Crystal, Space group, Theory, Result
AlNpF6, Fm-3m, r2SCAN+U, Al 3p orbital occupancy per atom 0.5; VBM-referenced center of mass of the occupied Al 3p partial DOS -7.44 eV; Np 6d orbital occupancy per atom 0.8; VBM-referenced center of mass of the occupied Np 6d partial DOS -6.52 eV; Np 5f orbital occupancy per atom 4.2; VBM-referenced center of mass of the occupied Np 5f partial DOS -0.26 eV
monoclinic Y3Pd2Sn4 intermetallic, "C2/m, no. 12", r²SCAN, Y 4d orbital occupancy per atom 2.1; E_F-referenced center of mass of the occupied Y 4d partial DOS -2.40 eV; Pd 4d orbital occupancy per atom 9.3; E_F-referenced center of mass of the occupied Pd 4d partial DOS -3.40 eV; Sn 5s orbital occupancy per atom 1.3; E_F-referenced center of mass of the occupied Sn 5s partial DOS -7.89 eV
Y4MgCu, F-43m, r²SCAN, Y 4d orbital occupancy per atom 2.1; E_F-referenced center of mass of the occupied Y 4d partial DOS -1.10 eV; Cu 3d orbital occupancy per atom 9.6; E_F-referenced center of mass of the occupied Cu 3d partial DOS -3.42 eV
tetragonal copper gallium silicide Cu7GaSi2, "I4/mmm, no. 139", r²SCAN, Si 3p orbital occupancy per atom 3.5; E_F-referenced center of mass of the occupied Si 3p partial DOS -3.98 eV